DFT results

crystal & space group & method & net moment [μB/atom] \\
\hline
ordered In$_{0.2}$Al$_{0.8}$Sb & #82 & r2SCAN+rVV10 & 0.0 \\
WMo7O24 & R3 & r2SCAN+U & 0.0 \\
SrLaVMoO$_{6}$ & #4 & r2SCAN & 0.0 \\
N$_{12}$NaSi$_{6}$TaW$_{2}$ & P$\bar{6}$2m & r2SCAN & 0.0 \\
MgGe$_{2}$Sb$_{2}$Se$_{2}$ & #166 & r2SCAN+rVV10 & 0.0 \\
ordered Na$_{2}$AlTa$_{0.75}$Nb$_{0.25}$O$_{5}$ & #11 & r2SCAN & 0.0 \\
AcNiGe$_{2}$Si & #107 & r2SCAN & 0.0 \\
La3BiS6 & Pmn21 & r2SCAN & 0.0 \\
Ca$_{2}$Ni & #62 & r2SCAN & 0.0 \\
Li$_{2}$SnMoO$_{6}$ & #146 & r2SCAN+U & 0.0 \\
Cs$_{6}$K$_{4}$Pd$_{3}$Pt$_{2}$C$_{10}$ & #12 & r2SCAN & 0.0 \\
α-Y$_{2}$Si$_{2}$O$_{7}$ & - & r2SCAN & 0.0 \\
GeO$_{2}$ & #12 & HSE06 & 0.0 \\
ordered K$_{0.5}$Li$_{0.5}$LuO$_{2}$ & #164 & HSE06 & 0.0 \\
YMg3Si4 & Amm2 & r2SCAN & 0.0 \\
15R-ZnS & - & HSE06 & 0.0 \\
AgTe4 & C2 & r2SCAN+rVV10 & 0.0 \\
AlSiHSe & P-3m1 & r2SCAN+rVV10 & 0.0 \\
Cu3Co2AlO6 & P63/mcm & r2SCAN+U & 0.0 \\
CsMo$_{3}$O$_{9}$ & #191 & r2SCAN+rVV10 & 0.0 \\
CsInSb$_{4}$ & #43 & r2SCAN & 0.0 \\
Cu$_{3}$W$_{2}$O$_{9}$ & #62 & r2SCAN+U & 0.0 \\
TlIn$_{3}$Te$_{5}$ & #155 & r2SCAN+rVV10 & 0.0 \\
normal spinel MgAl$_{2}$O$_{4}$ & - & r2SCAN & 0.0 \\